With r2SCAN meta-GGA, we obtain for Bi1 C1 Zr3 (space group Cmmm) a volume-normalized absorption cross section of a small nanosphere in water (400–700 nm) of 15 μm²/μm³ and a volume-normalized absorption cross section of a small nanosphere in water (700–1350 nm) of 6.0 μm²/μm³. Calculations on SrIr4Si2 (space group P42/mnm) with r2SCAN meta-GGA yield a volume-normalized absorption cross section of a small nanosphere in water (400–700 nm) of 10 μm²/μm³ and a volume-normalized absorption cross section of a small nanosphere in water (700–1350 nm) of 4.4 μm²/μm³. With r2SCAN meta-GGA, we obtain for Ba2Ru2Si2C (space group C2/m) a volume-normalized absorption cross section of a small nanosphere in water (400–700 nm) of 15 μm²/μm³ and a volume-normalized absorption cross section of a small nanosphere in water (700–1350 nm) of 9.0 μm²/μm³. Calculations on As1 La1 Ni1 O1 (space group P4/nmm) with r2SCAN meta-GGA yield a volume-normalized absorption cross section of a small nanosphere in water (400–700 nm) of 16 μm²/μm³ and a volume-normalized absorption cross section of a small nanosphere in water (700–1350 nm) of 11 μm²/μm³. Calculations on Li1 Pt6 W1 (space group P4/mmm) with r2SCAN meta-GGA yield a volume-normalized absorption cross section of a small nanosphere in water (400–700 nm) of 7.4 μm²/μm³ and a volume-normalized absorption cross section of a small nanosphere in water (700–1350 nm) of 2.8 μm²/μm³. With r2SCAN meta-GGA, we obtain for Y2AgIn (space group Fm-3m) a volume-normalized absorption cross section of a small nanosphere in water (400–700 nm) of 18 μm²/μm³ and a volume-normalized absorption cross section of a small nanosphere in water (700–1350 nm) of 6.2 μm²/μm³. With r2SCAN meta-GGA, we obtain for Au1 Mg4 Rh1 (space group C2/m) a volume-normalized absorption cross section of a small nanosphere in water (400–700 nm) of 18 μm²/μm³ and a volume-normalized absorption cross section of a small nanosphere in water (700–1350 nm) of 5.0 μm²/μm³. Calculations on Ag1 Cu3 (space group P4/mmm) with r2SCAN meta-GGA yield a volume-normalized absorption cross section of a small nanosphere in water (400–700 nm) of 29 μm²/μm³ and a volume-normalized absorption cross section of a small nanosphere in water (700–1350 nm) of 0.93 μm²/μm³.